Simulation summary

Within HSE06, LaGaSe2 (space group Pm) is found to have a calculated E<sub>g</sub>^dir of 1.70 eV, a crystallographic density D<sub>x</sub> of 6.15 g/cm³ and an energy relative to the most stable decomposition products of 33 meV atom⁻¹.

Within HSE06, γ-Sr<sub>3</sub>WO<sub>6</sub> is found to have a calculated E<sub>g</sub>^dir of 4.67 eV, a crystallographic density D<sub>x</sub> of 6.29 g/cm³ and an energy relative to the most stable decomposition products of -34 meV atom⁻¹.